Calculated properties

the Ag-In compound Ag$_3$In (Pmmn) was studied in r2SCAN, where its absorption of a small sphere in water (400 to 700 nm) equals 22 μm²/μm³ and its absorption of a small sphere in water (700 to 1350 nm) equals 1.3 μm²/μm³.
SrCuGa (P213) was studied in r2SCAN, where its absorption of a small sphere in water (400 to 700 nm) equals 23 μm²/μm³ and its absorption of a small sphere in water (700 to 1350 nm) equals 4.8 μm²/μm³.
the Sc-Mg-Pt compound ScMg$_4$Pt$_5$ (P4/mmm) was studied in r2SCAN, where its absorption of a small sphere in water (400 to 700 nm) equals 23 μm²/μm³ and its absorption of a small sphere in water (700 to 1350 nm) equals 4.0 μm²/μm³.
the Mg-Au-In compound Mg$_5$Au$_4$In (P4/mmm) was studied in r2SCAN, where its absorption of a small sphere in water (400 to 700 nm) equals 8.1 μm²/μm³ and its absorption of a small sphere in water (700 to 1350 nm) equals 1.4 μm²/μm³.
Ti6Co2Pt (Immm) was studied in r2SCAN, where its absorption of a small sphere in water (400 to 700 nm) equals 11 μm²/μm³ and its absorption of a small sphere in water (700 to 1350 nm) equals 3.6 μm²/μm³.
Within r2SCAN, the Ti-Pd-Au compound TiPd$_2$Au (P4/mmm) is found to have an absorption of a small sphere in water (400 to 700 nm) of 7.4 μm²/μm³ and an absorption of a small sphere in water (700 to 1350 nm) of 3.9 μm²/μm³.
Within r2SCAN, the Sr-Ag-In-Ga compound Sr$_2$Ag$_3$In$_4$Ga (P$\bar{4}$m2) is found to have an absorption of a small sphere in water (400 to 700 nm) of 23 μm²/μm³ and an absorption of a small sphere in water (700 to 1350 nm) of 5.0 μm²/μm³.
Within r2SCAN, La2Pt6SnB (R-3m) is found to have an absorption of a small sphere in water (400 to 700 nm) of 18 μm²/μm³ and an absorption of a small sphere in water (700 to 1350 nm) of 5.2 μm²/μm³.
Within r2SCAN, the Pd-Au-Al compound Pd$_2$Au$_5$Al (Pbam) is found to have an absorption of a small sphere in water (400 to 700 nm) of 23 μm²/μm³ and an absorption of a small sphere in water (700 to 1350 nm) of 3.8 μm²/μm³.
HfPdCuZn (F-43m) was studied in r2SCAN, where its absorption of a small sphere in water (400 to 700 nm) equals 22 μm²/μm³ and its absorption of a small sphere in water (700 to 1350 nm) equals 5.8 μm²/μm³.
Within r2SCAN, Ca$_2$Ga$_3$Ge (calcium gallium germanide) (Pmm2) is found to have an absorption of a small sphere in water (400 to 700 nm) of 11 μm²/μm³ and an absorption of a small sphere in water (700 to 1350 nm) of 7.5 μm²/μm³.
Within r2SCAN, Mg5PtZn4 (P4/mmm) is found to have an absorption of a small sphere in water (400 to 700 nm) of 9.2 μm²/μm³ and an absorption of a small sphere in water (700 to 1350 nm) of 1.4 μm²/μm³.
Within r2SCAN, the La-Rh-Ag compound La$_8$RhAg$_2$ (C2/m) is found to have an absorption of a small sphere in water (400 to 700 nm) of 18 μm²/μm³ and an absorption of a small sphere in water (700 to 1350 nm) of 3.8 μm²/μm³.
Sc$_4$AuS$_2$ (scandium gold sulfide) (Cmcm) was studied in r2SCAN, where its absorption of a small sphere in water (400 to 700 nm) equals 25 μm²/μm³ and its absorption of a small sphere in water (700 to 1350 nm) equals 7.2 μm²/μm³.
Within r2SCAN, Y2AuZn2 (C2/m) is found to have an absorption of a small sphere in water (400 to 700 nm) of 29 μm²/μm³ and an absorption of a small sphere in water (700 to 1350 nm) of 5.0 μm²/μm³.
Within r2SCAN, Zr$_5$Ga$_2$Se$_2$ (zirconium gallium selenide) (Cmce) is found to have an absorption of a small sphere in water (400 to 700 nm) of 16 μm²/μm³ and an absorption of a small sphere in water (700 to 1350 nm) of 6.0 μm²/μm³.